Computed values

1. monoclinic ZrO2, In on the Zr site (In_Zr): DFT (r2SCAN) Bader charge of the In atom (defect charge -1) 2.03 e